{"compound": "orthorhombic ordered Zr0.25Ti0.75O2", "space_group": "C222, #21", "method": "DFT-PBEsol", "a [Å]": 5.405, "cell length b [Å]": 9.893, "unit-cell parameter c [Å]": 5.414, "calculated density [g/cc]": 4.162, "⟨dNN⟩ [Å]": 1.939, "distance from oxygen to the closest atom in its first coordination shell [Å]": 1.908}
{"compound": "orthorhombic ordered Ge0.5SiSn0.5C", "space_group": "Imm2, #44", "system": "at 3 GPa", "method": "DFT-r2SCAN", "a [Å]": 3.184, "cell length b [Å]": 3.539, "unit-cell parameter c [Å]": 15.69, "calculated density [g/cc]": 5.100, "⟨dNN⟩ [Å]": 2.008}